Computed values

We ran PBE+D3(BJ) on a 2D sheet of BiSb3Se3Te3 (space group Pm, monoclinic) (2-layer-thick film) and found that its average nearest-neighbor distance is 2.915 angstrom, its thickness between the outermost atoms is 16.96 angstrom and its mean interlayer spacing ⟨d⟩ is 9.795 angstrom. When a film, in (110) orientation, of thallium iodide (around 15 Å in thickness) is calculated with LDA, the electron affinity (EA) is 4.05 eV.